First-principles data

Formula & Space group & Functional & Result \\
\hline
cubic perovskite CsCaBr3 & Pm-3m & r²SCAN & dn_avg/dP 21.26 10⁻³ per GPa; largest stress-optical coefficient 3.09 per TPa; maximum acousto-optical figure of merit n⁶p²/(ρv³) for longitudinal sound waves 9.20 10⁻¹⁵ s³/kg \\
Ba2NBr & P-3m1 & r²SCAN+rVV10 & dn_avg/dP 14.95 10⁻³ per GPa; largest stress-optical coefficient 88.1 per TPa; maximum acousto-optical figure of merit n⁶p²/(ρv³) for longitudinal sound waves 30.54 10⁻¹⁵ s³/kg; highest value of the Brillouin figure n⁷p²/(ρv) 508 10⁻⁹ m² s/kg \\
Tl2Cu2SiS4 & Ibam & r²SCAN+rVV10 & dn_avg/dP 20.29 10⁻³ per GPa; largest stress-optical coefficient 35.13 per TPa; maximum acousto-optical figure of merit n⁶p²/(ρv³) for longitudinal sound waves 35.03 10⁻¹⁵ s³/kg; highest value of the Brillouin figure n⁷p²/(ρv) 1285 10⁻⁹ m² s/kg \\
RbInSi2S6 & I4/mcm & r²SCAN+rVV10 & dn_avg/dP 77.97 10⁻³ per GPa; largest stress-optical coefficient 65.6 per TPa; maximum acousto-optical figure of merit n⁶p²/(ρv³) for longitudinal sound waves 149.18 10⁻¹⁵ s³/kg; highest value of the Brillouin figure n⁷p²/(ρv) 1471.6 10⁻⁹ m² s/kg \\
ordered Sr0.5Ca0.5TiO3 & Pmc2_1 & r²SCAN+rVV10 & dn_avg/dP 5.39 10⁻³ per GPa; largest stress-optical coefficient 13.1 per TPa; maximum acousto-optical figure of merit n⁶p²/(ρv³) for longitudinal sound waves 9.59 10⁻¹⁵ s³/kg; highest value of the Brillouin figure n⁷p²/(ρv) 1047.5 10⁻⁹ m² s/kg \\
LaTaF8 & P-4 & r²SCAN & dn_avg/dP 4.00 10⁻³ per GPa; largest stress-optical coefficient 4.83 per TPa; maximum acousto-optical figure of merit n⁶p²/(ρv³) for longitudinal sound waves 1.80 10⁻¹⁵ s³/kg; highest value of the Brillouin figure n⁷p²/(ρv) 62.0 10⁻⁹ m² s/kg \\
K2AgP & Cmcm & r²SCAN+rVV10 & dn_avg/dP 20.77 10⁻³ per GPa; largest stress-optical coefficient 71.45 per TPa; maximum acousto-optical figure of merit n⁶p²/(ρv³) for longitudinal sound waves 144.4 10⁻¹⁵ s³/kg; highest value of the Brillouin figure n⁷p²/(ρv) 705 10⁻⁹ m² s/kg \\
PbPdF6 & R-3 & r²SCAN & dn_avg/dP 10.67 10⁻³ per GPa; maximum acousto-optical figure of merit n⁶p²/(ρv³) for longitudinal sound waves 41.66 10⁻¹⁵ s³/kg; highest value of the Brillouin figure n⁷p²/(ρv) 222.2 10⁻⁹ m² s/kg \\
ZrO2 & Pca21 & r²SCAN+rVV10 & dn_avg/dP 0.38 10⁻³ per GPa; largest stress-optical coefficient 4.8 per TPa; maximum acousto-optical figure of merit n⁶p²/(ρv³) for longitudinal sound waves 1.01 10⁻¹⁵ s³/kg; highest value of the Brillouin figure n⁷p²/(ρv) 144.4 10⁻⁹ m² s/kg \\
Cs2PdSe2 & Immm & r²SCAN+rVV10 & dn_avg/dP 20.36 10⁻³ per GPa; maximum acousto-optical figure of merit n⁶p²/(ρv³) for longitudinal sound waves 72.69 10⁻¹⁵ s³/kg; highest value of the Brillouin figure n⁷p²/(ρv) 939 10⁻⁹ m² s/kg \\
HgAl2Te4 & I-4 & r²SCAN+rVV10 & dn_avg/dP 23.30 10⁻³ per GPa; largest stress-optical coefficient 42 per TPa; maximum acousto-optical figure of merit n⁶p²/(ρv³) for longitudinal sound waves 32.7 10⁻¹⁵ s³/kg; highest value of the Brillouin figure n⁷p²/(ρv) 824.7 10⁻⁹ m² s/kg \\
KAgI2 & I4/mcm & GGA-PBEsol & dn_avg/dP 52.68 10⁻³ per GPa; largest stress-optical coefficient 28.52 per TPa; maximum acousto-optical figure of merit n⁶p²/(ρv³) for longitudinal sound waves 75.61 10⁻¹⁵ s³/kg; highest value of the Brillouin figure n⁷p²/(ρv) 780.1 10⁻⁹ m² s/kg \\
BaCN2 & I4/mcm & r²SCAN+rVV10 & dn_avg/dP 7.05 10⁻³ per GPa; largest stress-optical coefficient 3.36 per TPa; maximum acousto-optical figure of merit n⁶p²/(ρv³) for longitudinal sound waves 3.00 10⁻¹⁵ s³/kg; highest value of the Brillouin figure n⁷p²/(ρv) 140.5 10⁻⁹ m² s/kg \\
LiCuBr2 & I-42d & r²SCAN & dn_avg/dP 14.74 10⁻³ per GPa; largest stress-optical coefficient 35.5 per TPa; maximum acousto-optical figure of merit n⁶p²/(ρv³) for longitudinal sound waves 13.26 10⁻¹⁵ s³/kg \\
CsGaSe2-mC16 & C2/c & r²SCAN+rVV10 & dn_avg/dP 59.29 10⁻³ per GPa; maximum acousto-optical figure of merit n⁶p²/(ρv³) for longitudinal sound waves 130.13 10⁻¹⁵ s³/kg; highest value of the Brillouin figure n⁷p²/(ρv) 926.8 10⁻⁹ m² s/kg \\
RbAgS & Cmcm & r²SCAN+rVV10 & dn_avg/dP 36.16 10⁻³ per GPa; largest stress-optical coefficient 35.6 per TPa; maximum acousto-optical figure of merit n⁶p²/(ρv³) for longitudinal sound waves 42.87 10⁻¹⁵ s³/kg; highest value of the Brillouin figure n⁷p²/(ρv) 632.5 10⁻⁹ m² s/kg \\
K2PdBr3F & Amm2 & r²SCAN & dn_avg/dP 64.54 10⁻³ per GPa; largest stress-optical coefficient 75.01 per TPa; maximum acousto-optical figure of merit n⁶p²/(ρv³) for longitudinal sound waves 268.4 10⁻¹⁵ s³/kg \\
PbFCl-type CaHCl & - & r²SCAN+rVV10 & dn_avg/dP 10.40 10⁻³ per GPa; largest stress-optical coefficient 3.5 per TPa; maximum acousto-optical figure of merit n⁶p²/(ρv³) for longitudinal sound waves 7.17 10⁻¹⁵ s³/kg \\
LiClF2 & C2/m & r²SCAN+rVV10 & dn_avg/dP 14.10 10⁻³ per GPa; maximum acousto-optical figure of merit n⁶p²/(ρv³) for longitudinal sound waves 8.69 10⁻¹⁵ s³/kg; highest value of the Brillouin figure n⁷p²/(ρv) 806.9 10⁻⁹ m² s/kg \\
Ba2P2S6 & P2_1/c & r²SCAN+rVV10 & dn_avg/dP 46.61 10⁻³ per GPa; largest stress-optical coefficient 17.76 per TPa; maximum acousto-optical figure of merit n⁶p²/(ρv³) for longitudinal sound waves 87.5 10⁻¹⁵ s³/kg; highest value of the Brillouin figure n⁷p²/(ρv) 1602.5 10⁻⁹ m² s/kg \\